crystal, space group, functional, result
IMgNaNiO₆, P312, r2SCAN, "sizes of spin moments (with spin-orbit coupling, Ni) 1.68 μB"
Ca2Ir3PdGa4, P-4m2, r2SCAN, field gradient Vzz (Ca) 0.96 ×10²¹ V/m²; field gradient's asymmetry (Ca) 0.75; quadrupole coupling size (Ca) 0.943 MHz; highest NQR line (Ca) 0.190 MHz; field gradient Vzz (Pd) 10.6 ×10²¹ V/m²; field gradient's asymmetry (Pd) 0.00